DFT results

compound	case	functional	remark	energy of the transition state relative to the neutral dangling bond alone, H2 in the gas and a hole at the valence edge of 4H-SiC [eV]
C adatom over second-layer C, dangling bond backed by three Si, near the SiO2 interface on polar 4H-SiC	0.5 Å into the amorphous SiO2 from interface 1, the Si face, (0001), of 4H-SiC against SiO2, total charge +1, reaction: among the atoms of C-H + H in a bond of the channel, a step that breaks C-H, Si-C and Si-H and forms C-Si and C-H	HISS	one path at one site in one model; a more direct path may be much lower; the same calculation in HSE06 missed its lab check	-1.20